Simulation summary

Compound & Theory & Remark & Result \\
\hline
2L-Mg$_{2}$Ga$_{2}$Se$_{5}$ & r2SCAN+rVV10 & this method failed a lab check: work of separation & work of separation W$_{sep}$ 0.255 J/m² \\
P63/mmc Ti3Al(10-10) on I4/mmm Ba2SnO4(001), fit 2 & r2SCAN+rVV10 & this method failed a lab check: work of separation & W$_{sep}$ 1.35 J/m² \\